DFT results

Q: What does SevenNet-0 (machine-learned potential) give for Co4B3 [C2/c]?
A: The modulus of rigidity (Hill average) is 101.3 GPa, the polycrystalline Young's modulus (Hill) is 271.1 GPa, the isotropic Poisson ratio (VRH) is 0.338, the v_L (polycrystal) is 7.347 km/s, the speed of sound (shear waves, polycrystal) is 3.634 km/s and the Debye temperature from elastic constants is 600.0 K.

Task: estimate the DFT-r2SCAN result for Na4O3Pb [Cc].
Answer: formation enthalpy -1.4 eV per atom

Task: estimate the SevenNet-0+D3(BJ) (machine-learned potential) result for AlAsInP [P3m1] (remark: without LO-TO splitting).
Answer: highest phonon wavenumber at q = 0 (without LO–TO splitting) 399 1/cm

Q: What does rSCAN give for AuIn [R-3m] (remark: doubtful: it includes the strain energy of another functional's geometry)?
A: The formation enthalpy is -0.2 eV per atom.
In experiments on AuIn (phase not stated), the formation enthalpy is -10.8 kcal/mol, or -0.234 eV/atom (298.15 K).

Q: What does DFT-PBEsol give for hexagonal Gd2O3 [P-3m1] (-2% uniaxial strain along [11-20])?
A: The harmonic mean of the directional hole effective masses is 1.022 m0, the maximum atom-resolved spin moment is 6.777 Bohr magnetons, the E(ε) − E(0) is 1.603 meV per atom and the uniaxial stress σ (positive in tension) is -1.924 GPa.

Task: estimate the DFT-PBE result for AlO3Sc [I4/mcm].
Answer: a-axis lattice constant 5.170 angstrom, c-axis length 7.200 angstrom, mass density 4.140 g/cm3 and ⟨d_NN⟩ 1.925 angstrom
In experiments on AlO3Sc (perovskite, Pnma), the density is 4.28 g/cm³.

Task: estimate the SevenNet-0 (machine-learned potential) result for LiNbS2 [P-6m2].
Answer: speed of sound (shear waves, polycrystal) 2.091 km/s and Debye temperature from elastic constants 278.1 K

Q: What does DFT-r2SCAN give for Cs2Mn3TiF12 [R-3m]?
A: The net spin moment is 0.3 μB per atom.

Task: estimate the DFT-PBEsol result for HfTi3Si4 [Pmmm] (+2% uniaxial strain along [010]).
Answer: DOS near E_F (about ±0.2 eV) 0.578 states/eV per atom, E(ε) − E(0) 1.552 meV per atom and uniaxial stress σ (positive in tension) 1.559 GPa

Q: What does revPBE+D3 give for Cu2O [Pn-3m] (remark: without LO-TO splitting)?
A: The highest phonon wavenumber at q = 0 (without LO–TO splitting) is 619 1/cm.
Experiment gives Cu2O (Pn-3m) a highest zone-centre phonon of 79 meV (Γ4- (Γ15-) mode).

Task: estimate the DFT (LDA) result for GeSi2Sn2 [R3m] (+1% equibiaxial strain in (0001)).
Answer: average volume per atom 25 A^3/atom

Q: What does MACE-MPA-0 (machine-learned potential) give for AuIn4 [Ccce] (+1.5% equibiaxial strain in (001))?
A: The E(ε) − E(0) is 1.589 meV per atom and the half-trace of the in-plane stress tensor (compression negative) is 0.654 GPa.

Task: estimate the PET-OMAD-S+D3(BJ) (machine-learned potential) result for S2Se2TeZn5 [I-4m2].
Answer: formation enthalpy -0.6 eV per atom

Q: What does DFT-PBE give for CuInO [Pma2]?
A: The lowest optical-branch frequency at the BZ center (negative for an imaginary mode) is -30.11 1/cm.

Q: What does PET-OMAD-S (machine-learned potential) give for YSc2InN4 [Cm]?
A: The modulus of rigidity (Hill average) is 110.4 GPa and the polycrystalline Young's modulus (Hill) is 274.6 GPa.

Q: What does DFT-r2SCAN give for rutile F2Zn?
A: The lowest optical-branch frequency at the BZ center (negative for an imaginary mode) is 58.09 1/cm, the direction-averaged optical dielectric constant is 2.417, the mean long-wavelength refractive index is 1.555 and the Δn (n_e − n_o) is 0.032.
Experiment gives F2Zn (P42/mnm) a refractive index of 1.497 (rutile, single crystal).